cubic InAs in F-43m, vacancy-type Frank partial dislocation, b = 1/3⟨111⟩, ξ = ⟨110⟩, SF plane (111), best core geometry from the search, dipole configuration under periodic boundary conditions, core spacing 16 Å; DFT (r2SCAN) (remark: not checked against measurements); prelogarithmic energy factor 0.261 eV/Å; excess volume per unit length, mean of the As and In cores 2.6 Å³/Å
β-Ga2O3 (C2/m) with Nb on 4.17% of the Ga sites (1.6×10²¹ cm⁻³), periodic array of neutral dopants, site beside 6 O, at the undoped r2SCAN lattice, site symmetry m, no spin-orbit coupling; HSE06 on r2SCAN geometries (remark: not checked against measurements; dopant states pin the Fermi level, so the carrier count is an estimate); mag. moment/dopant 2 μ_B; Nb local moment 1.51 μ_B; mag. moment on the atoms bonded to Nb 0.02 μ_B
unsupported MgO(100) film (NaCl structure, Fm-3m, 8 cation layers), 2×2 cell, with 1 × (3 O replaced by 2 N) on each face per 35 Å² cell; r2SCAN+rVV10 (remark: not checked against measurements; the k-mesh can miss a band edge); electron affinity measured from the bulk EC to the mean of the two surface vacuum levels 0.86 eV
removal of one neutral bromine atom from ZnFBr⁺ in vacuum to leave ZnF⁺; ωB97M-V//ωB97X-D3(BJ) (remark: not checked against measurements); E_diss at 0 K 2.07 eV
amorphous Ga2O3 containing an H_i defect, 180-atom supercell, sample 4; hybrid DFT (HSE06) (remark: a learned potential made the glass; not checked against measurements; the RPA puts such levels lower in energy); Ec − E(+1/-1) between the ground-state sites of the two charge states (q = -1: hydride only) 0.07 eV; CTL (+1/-1) depth from the CBM, most stable site at each charge 0.08 eV
Si dangling bond with one Ge, one O and one Si neighbour near the interface of HfO2/SiO2 on (001)-oriented Si0.75Ge0.25 strained to Si, 0.6 Å into the Si0.75Ge0.25 from interface 1, the upper (001) face of Si0.75Ge0.25 against SiO2, total charge 0, reaction: Si• + HCl → Si-Cl + H; LC-ωPBE (remark: one path at one site in one model; the released atom ends up bonded, not free; an end point may not be fully relaxed; not checked against measurements); ΔE_rxn (separated reactants → separated products) 0.60 eV
B(OH)2–NHSiH3 + H3O⁺(aq) (B–N acid hydrolysis, SiBN cluster model), 1 M etchant, 3 more waters treated explicitly, associative channel, distinct from the lowest-lying path found; DLPNO-CCSD(T)/CBS//B3LYP-D4 plus ωB97M-V/SMD solvation (remark: this method missed its lab check); activation free energy at 25 °C (largest rise from the reactants or any earlier minimum) 52.1 kJ/mol
gas-phase reaction AlMe(NMe2)2 → AlMe(NMe2) + NMe2; PBE0-D3(BJ); Al-N internuclear distance to the outgoing ligand in the undissociated reactant 1.782 Å; overall Wiberg-Mayer bond order between the leaving ligand and the rest of the complex 0.88; relaxed force constant of the cleaved bond, before cleavage 366 N/m; sum of Bader atomic charges over the leaving ligand in the reactant -0.81 e; vertical bond dissociation energy, electronic energy only 377 kJ/mol
surface-bound AlH2(MeNC(Me)NMe) on Rh(111), Me-amd: N,N'-dimethylacetamidinate; rev-vdW-DF2 (remark: this method missed its lab check; a bond is so stretched that an adsorbate may be little more than its pieces; some starts fell apart, so it may be short-lived); adsorption energy E_ads (negative = bound) -3.66 eV; ΔEf [Al(s), CH4(g), NH3(g), H2(g) reference] 0.45 eV
the gas-phase reaction AlCl2(NEtMe) → AlCl(NEtMe) + Cl; PBE0-D3(BJ) (remark: not checked against measurements); bond dissociation enthalpy at 298 K 481.1 kJ/mol; entropy of reaction, ΔS_rxn (T = 298 K, P = 1 bar) 130 J/(mol K)
AlBr on Al-terminated Al3Ta(110); optB88-vdW//rev-vdW-DF2 (remark: the same calculation in rev-vdW-DF2 missed its lab check on binding energies; the surface itself rearranges; some starts fell apart, so it may be short-lived); Gibbs adsorption energy within the harmonic approximation at 200 °C and 10 Pa -0.27 eV; Gibbs adsorption energy within the harmonic approximation at 300 °C and 10 Pa -0.03 eV; Gibbs adsorption energy within the harmonic approximation at 400 °C and 10 Pa 0.21 eV
beta-MoB, geometry optimized at the r²SCAN level, axis convention c < a < b; r2SCAN + SOC; ρ₀λ product along a (constant mean free path approximation) 9.24 ×10⁻¹⁶ Ω m²; (ρ₀λ)_b, constant mean free path 7.92 ×10⁻¹⁶ Ω m²; c-axis ρ₀λ figure of merit in the constant-mean-free-path approximation 5.69 ×10⁻¹⁶ Ω m²; constant-mean-free-path ρλ (harmonic mean over the three principal axes) 7.31 ×10⁻¹⁶ Ω m²
Kr–Ta pair (neutral atoms, isolated), pair energy minus the sum of the isolated-atom energies, lowest state found; scalar-relativistic Hartree-Fock (remark: not checked against measurements); interatomic potential at 0.8 Å 549.9 eV; interatomic potential at 0.9 Å 346.0 eV; interatomic potential at 1 Å 224.2 eV
the gas-phase reaction SiPh(OMe)3 + NH3 → Si(NH2)(OMe)3 + C6H6; transition-state theory on ωB97M-V//PBE0-D3(BJ) (remark: not checked against measurements; the barrier from the reactants' complex may be much higher); log10 of the pseudo-first-order rate constant in s⁻¹ at 100 Pa of co-reactant and 200 °C -19.2; log10 of the pseudo-first-order rate constant in s⁻¹ at 100 Pa of co-reactant and 300 °C -15.5; log10 of the pseudo-first-order rate constant in s⁻¹ at 100 Pa of co-reactant and 400 °C -12.9
B–Pt pair (neutral atoms, isolated), pair energy minus the sum of the isolated-atom energies, lowest state found; scalar-relativistic CCSD(T) (remark: not checked against measurements; lacks spin-orbit coupling, which matters here); interatomic potential at 0.8 Å 116.9 eV; interatomic potential at 0.9 Å 66.41 eV; interatomic potential at 1 Å 36.89 eV; interatomic potential at 1.1 Å 19.34 eV; interatomic potential at 1.2 Å 8.719 eV; interatomic potential at 1.3 Å 2.237 eV
amorphous multicomponent oxide with In, Ga and Zn cations in a mole ratio of 1:2:1, O atom (neighbours Ga at 1.82 Å (which has 4 O), In at 2.09 Å (6 O), In at 2.18 Å (5 O); 2.33 Å from the defect) at interstitial H (charge -1; as H on metal; nearest metals Zn at 1.6 Å, In at 1.9 Å, Ga at 2.8 Å, In at 2.9 Å and In at 2.9 Å); LAK ΔSCF on r2SCAN geometries (remark: not checked against measurements; a learned potential made the glass; usually not the lowest form at this charge; without the cell's charged background, about 0.2 eV higher per unit of positive charge); O 1s binding energy relative to the average for oxygen in the defect-free film -0.58 eV